Computed values

* indium molybdenum sulfide In2MoS2 (P-3m1): r²SCAN+rVV10 formation energy -0.56 eV/atom
* Tl2SeI2Br4 (I4/m): r²SCAN+rVV10 volume 32.7 Å³/atom
* Cs2SnH2F4 (C2/m): r²SCAN+rVV10 density 4.52 g/cm³, energy above competing phases 106 meV/atom, cohesive energy 3.55 eV/atom
* sodium niobium sulfide NaNbS2 (P63/mmc): HSE06 calculated least direct gap 1.82 eV
* B2 Mg0.5Hg0.5: r²SCAN+rVV10 calculated band gap 0.00 eV; vs experimental value: band gap 0 eV (B2, CsCl type, a metal, no gap)
* orthorhombic MoB: r2SCAN formation energy -0.51 eV/atom; vs experimental value: MoB (phase not stated): formation enthalpy -21 kcal/mol (298 K)
* intermetallic La2YAl2 (P4/mbm): a learned potential, which relaxed it where DFT didn't volume, as a learned potential alone relaxes it 29.66 Å³ per atom, formation energy, as a learned potential alone relaxes it -0.338 eV per atom, energy above rivals, as a learned potential alone relaxes it 33 meV per atom
* thallium manganese vanadium bromide Tl2MnVBr6 (P21/c): r²SCAN+U+rVV10 volume 28.4 Å³/atom
* ordered Hf0.5Zr0.5OSe (P21): r²SCAN with independent particles and HSE06's gap, at long wavelengths long-wave birefringence by independent particles 0.017, long-wave refractive index by independent particles 2.71
* copper sulfide CuS (F-43m): r²SCAN+rVV10 formation energy -0.28 eV/atom; vs experimental value: CuS (P63/mmc): formation enthalpy -54 kJ/mol (298 K)
* Cs2Bi2Re2O11 (P3): r2SCAN net magnetic moment 0.00 μB/atom
* intermetallic La2MgCu2 (Cmmm), wavelength: 633, thickness: 10: r2SCAN least plasma energy over polarisations 3.22 eV, reflectance at 633 nm 61 %, plasmonic quality −ε1/ε2 at 633 nm 0.55, lightness L* 80, redness a* -1, yellowness b* 10